Crystal; Space group; Functional; Remark; Energy of mixing from K4OBr2 and Na4OBr2 in the I4/mmm structure [meV/atom]
KNa3OBr2; Immm, no. 71; MACE-MPA-0 (machine-learned potential); doubtful: the cell and its end members may not have kept one structure; 45.12